DFT results

1. tetragonal SrCa3S4 (P4/mmm): HSE06 hybrid DFT energy of formation -2.28 eV/atom